DFT (PBEsol) gives TlCuAgInCl6 (R3) a bulk elastic modulus of 18 GPa. DFT (PBEsol) gives Mg2ZrTi (P4mm) a bulk elastic modulus of 61 GPa. DFT (PBEsol) gives Al6PAs2Sb3 (P3m1) a bulk elastic modulus of 62 GPa. PET-OMAD-S (machine-learned potential) gives HfAg (P4/nmm) a bulk elastic modulus of 122 GPa. HISS gives Y2ZrAs3 (I4/mmm) a bulk elastic modulus of 99 GPa. PET-MAD-S 1.6 (machine-learned potential) gives Rb4Al3GaSi2Ge2 (Imm2) a bulk elastic modulus of 34 GPa. DFT (PBEsol) gives Fe3GaN (Pm-3m) a bulk elastic modulus of 278 GPa. r2SCAN meta-GGA predicts that BaPtO3 (Cmcm) has a bulk elastic modulus of 154 GPa. PET-OMAD-S (machine-learned potential) gives Mg2Ti2Zr (I4/mmm) (remark: doubtful: it relaxed to a cell whose proportions differ from the given one's by over 8%) a bulk elastic modulus of 63 GPa. DFT (PBEsol) predicts that Nb3Cu2 (I4/mmm) has a bulk elastic modulus of 177 GPa. HSE06 hybrid DFT predicts that GaSbAs2 (R-3m) has a bulk elastic modulus of 78 GPa. DFT-LDA gives Mg2Sc6N (Fm-3m) a bulk elastic modulus of 70 GPa. DFT (PBEsol) predicts that KSrSb (P4/nmm) has a bulk elastic modulus of 16 GPa. SevenNet-l3i5 (machine-learned potential) predicts that cubic perovskite CsVF3 has a bulk elastic modulus of 76 GPa. Stillinger-Weber (force field) predicts that Zn5SeTe4 (I-4m2) has a bulk elastic modulus of 59 GPa. HSE06+D3(BJ) gives HgB2C8N8 (P-3m1) a bulk elastic modulus of 17 GPa. PET-MAD-S 1.6 (machine-learned potential) predicts that ZrTiGe2Sb2 (P4mm) has a bulk elastic modulus of 89 GPa. r2SCAN meta-GGA predicts that MgS2 (Pa-3) has a bulk elastic modulus of 68 GPa. HSE12s gives In4NPAs2 (P-42m) a bulk elastic modulus of 77 GPa. SevenNet-l3i5 (machine-learned potential) gives AgCuSc2S4 (I-42m) a bulk elastic modulus of 60 GPa. PET-MAD-S 1.6 (machine-learned potential) gives Sr2PbS3 (P-3m1) a bulk elastic modulus of 53 GPa. PET-OMAD-S (machine-learned potential) predicts that Cu6Si2N (Fm-3m) has a bulk elastic modulus of 150 GPa. DFT (PBEsol) predicts that Zn6HfO8 (Fm-3m) has a bulk elastic modulus of 151 GPa. DFT (PBEsol) predicts that Cs2Au2Se3S (Amm2) has a bulk elastic modulus of 22 GPa. HSE06 hybrid DFT gives BaSrAg (I4mm) a bulk elastic modulus of 16 GPa. HSE06 hybrid DFT gives GdOH (P4/nmm) a bulk elastic modulus of 138 GPa. GFN1-xTB (tight binding) predicts that In2Ga2AlN5 (R3m) has a bulk elastic modulus of 88 GPa. DFT (PBEsol) gives Be3CdZn3Se7 (R3m) a bulk elastic modulus of 67 GPa. HSE06 hybrid DFT gives TaSi2C3 (Imm2) a bulk elastic modulus of 222 GPa. DFT (PBEsol) gives Cd2Zn3Al (R-3m) a bulk elastic modulus of 68 GPa. SevenNet-0 (machine-learned potential) gives Heusler Co2FeSn a bulk elastic modulus of 192 GPa. SOGGA predicts that Y2Se3 (R-3c) has a bulk elastic modulus of 65 GPa.